Ba2Ga3Si in P-6m2, (11-20) surface, 6.5 Å film; GAM; near-Fermi-level density of states (DOS, window half-width ≈ 0.2 eV) 0.753 states/eV per atom
orthorhombic IrPd₅ in Amm2, no. 38; PBEsol; volume per atom 14.5 Å³ per atom